Task: estimate the scalar-relativistic ωB97M-V result for an isolated pair of neutral He and Ti atoms (lowest electronic state found, head-on collision, by centre-of-mass energy) (remark: not checked against measurements).
Answer: closest-approach distance at 1000 eV 0.2101 Å and closest-approach distance at 3000 eV 0.1082 Å

Q: What does PBEsol on HSE06 geometries give for Co replacing In in bixbyite In2O3 (Ia-3) (charge +1, spin 1/2, on the In site with 6 O at a mean 2.18 Å, about S6 symmetry, nucleus: In with 6 O at 2.12 to 2.27 Å, 3.3 Å from the atom with the most spin, mean of 6 alike)?
A: The e²Qq/h of ¹¹⁵In is 147 MHz and the spin density integrated over the atom's Voronoi cell is 0.001 electrons.

Q: What does r2SCAN on HSE06 geometries give for Au on Si's site in diamond cubic Si (Fd-3m) (charge 0, spin 1/2, about C1 symmetry, nucleus: Si with 3 Si at 2.33 to 2.36 Å and 1 Au at 2.44 Å, with the most spin) (remark: not the lowest state that a search found; the ground state is unsure)?
A: The spin density integrated over the atom's Voronoi cell is 0.201 electrons.

Task: estimate the r2SCAN result for Ta substituting for Si at the Σ11 (113)[1-10] symmetric tilt grain boundary in fluorite CoSi2 (one solute atom per 0.94 nm²) (remark: not checked against measurements).
Answer: min E_seg vs. substitutional solute in bulk CoSi2 (E_seg < 0: segregation favored) -0.59 eV

Q: What does PBE0-D3(BJ)/SMD//B3LYP-D4 give for aq. HO2⁻ oxidation of SiH2(OH)-Si(OH)3 (Si-Si bond, Si cluster model) (alternative path (not the lowest found) via multi-step oxidation, 3 extra explicit waters, 1 M etchant) (remark: this method missed its lab check)?
A: The effective activation Gibbs energy at 25 °C (maximum rise above the lowest preceding minimum, reactants included) is 40.0 kJ/mol.

Task: estimate the scalar-relativistic Hartree-Fock result for a pair of neutral O and Ar atoms in vacuum (spin-polarized (unrestricted), lowest state found) (remark: unlike r2SCAN's).
Answer: N_α − N_β at R = 0.15 Å 0.00, N_α − N_β at R = 0.2 Å 0.00, N_α − N_β at R = 0.25 Å 0.00, N_α − N_β at R = 0.3 Å 0.00, N_α − N_β at R = 0.35 Å 0.00 and N_α − N_β at R = 1.8 Å 2

Task: estimate the ωB97X-D3(BJ) result for gaseous MoS3 (name: molybdenum trisulfide).
Answer: Mo Hirshfeld charge 0.63 e and Hirshfeld charge on each S atom -0.21 e

Q: What does r2SCAN-D4//ωB97X-D3(BJ) give for the gas-phase dissociation W(SiMe3)F5 → WF5 + SiMe3 (remark: not checked against measurements)?
A: The dissociation energy at 0 K is 2.03 eV.

Task: estimate the r2SCAN with half a core hole result for an O atom (neighbours In at 2.09 Å (which has 5 O), In at 2.15 Å (6 O), In at 2.24 Å (6 O)) in amorphous indium gallium zinc oxide with an atomic ratio of In:Ga:Zn = 2:1:2 (non-defective cell, melt-quench realization 3, spectrum broadened by 1 eV, photon energies calibrated using the experimental ZnO peak) (remark: such values missed their lab check; a learned potential made the glass).
Answer: oxygen K-edge photoabsorption onset (defined by σ reaching 0.25 Mb) 530.84 eV, centroid energy of the O K-edge absorption spectrum between 528 and 548 eV 538.05 eV, O K-edge XAS peak position (1st of 2 peaks) 533.2 eV and O K-edge NEXAFS peak energy (2nd peak out of 2) 536.9 eV

Q: What does PBEsol give for perovskite BaZrO3 ((110) film at -2% biaxial strain, space group Imma, pseudocubic axes a ≤ b) (remark: the same calculation in r2SCAN+rVV10 missed its lab check; r2SCAN+rVV10 missed a lab check of how strain shifts anatase's soft mode)?
A: The polar soft-mode frequency ω_SM along a is 125 cm-1, the polar soft-mode frequency ω_SM along b is 125 cm-1, the soft-mode frequency along the c axis is 125 cm-1, the soft-mode fraction of the ionic dielectric constant along a is 0.31, the ratio of the soft-mode dielectric strength to the ionic permittivity along b is 0.31 and the relative contribution of the soft mode to the lattice dielectric constant along c is 0.40.

Q: What does harmonic transition-state theory on optB88-vdW//rev-vdW-DF2 give for cleavage of chlorine from surface-bound SiCl2F, with SiClF and Cl both staying adsorbed, on tetragonal MoSi2(112) terminated by silicon (remark: the same calculation in rev-vdW-DF2 missed its lab check on barriers; the saddle has no imaginary mode on a rigid slab)?
A: The log₁₀ of the forward rate constant k_f (s⁻¹) at 200 °C is 9.6, the log₁₀ of the forward rate constant k_f (s⁻¹) at 300 °C is 10.1, the log₁₀ of the forward rate constant k_f (s⁻¹) at 400 °C is 10.4 and the log10 k_b (s⁻¹ per site, unit coverages) at 300 °C is 8.5.

Q: What does rev-vdW-DF2 give for the decomposition of chemisorbed or physisorbed CHOH to surface-bound HCO and H on Co/Si-terminated CoSi(100)?
A: The O-H bond length in the transition state (breaking bond) is 1.38 Å, the ν_imag of the transition state (magnitude, slab frozen) is 1145 cm-1, the Q_ads^TS (Bader, net) is -0.20 e and the zero-point energy correction to the forward activation energy is -0.21 eV.